NaClO3 [P213] by r2SCAN+D3 → C33 64.4 GPa, C44 13.4 GPa, C66 13.4 GPa; vs lab value: C44 = 12 GPa (single crystal, diffuse X-ray scattering)